- rhombohedral WSTe in R3m, no. 160, 2D sheet, 1 monolayer: PBE+D3(BJ) (remark: doubtful) electron affinity 3.01 eV
- (11-20) rhombohedral LuRbOS surface in R3m, no. 160, 7.4-Å-thick slab: GGA-PBE electron affinity 1.82 eV
- (001) tetragonal WCaO4 surface in I4_1/a, no. 88, 11.5-Å-thick slab: HSE06@PBE electron affinity 3.05 eV
- GeBi2Te4 in R-3m, sheet, 1 layer: LDA electron affinity 4.38 eV
- alpha-Al2O3 in R-3c, (0001) surface, 8.7 Å film: GGA-PBEsol electron affinity 1.81 eV [expt.: Al2O3 (phase not stated): electron affinity 1.92 eV]
- (10-10) trigonal GaIn5N6 surface in P31m, no. 157, 5.2-Å-thick slab: r2SCAN+D3(BJ) electron affinity 4.65 eV
- (11-20) trigonal Cd2AsBr surface in P3m1, no. 156, 6.7-Å-thick slab: PBE+D3(BJ) electron affinity 3.95 eV
- (100) orthorhombic MnCaO3 surface, 7.9-Å-thick slab: GGA-PBEsol (remark: not the ground state) electron affinity 5.26 eV
- (010) monoclinic Ge7C surface in Cm, no. 8, 3.8-Å-thick slab: GGA-PBEsol electron affinity 4.29 eV
- stishovite (SiO2) in P4_2/mnm, no. 136, (110)-oriented surface, 12.0-Å-thick slab: PBE+D3 electron affinity 4.16 eV [expt.: SiO2 (amorphous): electron affinity 0.9 eV (298 K)]
- (10-10) rhombohedral AlScN2 surface in R-3m, no. 166, 3.5-Å-thick slab: GGA-PBE electron affinity 2.75 eV
- (11-20) trigonal Al3P2As surface in P3m1, no. 156, 5.9-Å-thick slab: HSE electron affinity 4.98 eV
- (010) orthorhombic Ta2O5 surface in Pmmn, no. 59, 6.5-Å-thick slab: HSE06@PBE electron affinity 3.03 eV [expt.: Ta2O5 (phase not stated): electron affinity 3.2 eV]
- InTe in P-6m2, sheet, 3 layers: r2SCAN+D3(BJ) electron affinity 3.89 eV
- (110) zinc-blende AlP surface in F-43m, no. 216, 11.6-Å-thick slab: GGA-PBE electron affinity 4.45 eV
- (0001) trigonal K2O surface in P-3, no. 147, 4.5-Å-thick slab: GGA-PBE electron affinity 1.24 eV
- Mg3CdO4 in C2/m, (010) surface, 7.7 Å film: GGA-PBEsol electron affinity 3.58 eV
- (11-20) rhombohedral AlBN2 surface in R3m, no. 160, 4.3-Å-thick slab: LDA electron affinity 4.18 eV
- monoclinic Ga4TeSe3 in P2/m, no. 10, 2D sheet, 1 monolayer: r²SCAN (remark: doubtful) electron affinity 3.64 eV
- (0001) beta-Si3N4 surface in P6_3/m, no. 176, 7.3-Å-thick slab: PBE+D3 electron affinity 3.89 eV [expt.: Si3N4 (amorphous): electron affinity 2.1 eV]
- roquesite (InCuS2), (110)-oriented surface, 5.8-Å-thick slab: GGA-PBEsol electron affinity 4.34 eV [expt.: InCuS2 (chalcopyrite, I-42d): electron affinity 4.04 eV]
- 3R-MoSe2 in R3m, no. 160, 2D sheet, 1 monolayer: PBE+D3(BJ) electron affinity 3.74 eV
- zinc-blende InSb in F-43m, (110) surface, 9.1 Å film: HSE electron affinity 3.57 eV [expt.: electron affinity 4.59 eV (single crystal, (110) face, photoelectric threshold minus gap)]
- (110) rock-salt PbSe surface in Fm-3m, no. 225, 4.4-Å-thick slab: HSE electron affinity 3.05 eV [expt.: PbSe (Fm-3m): electron affinity 4.2 eV]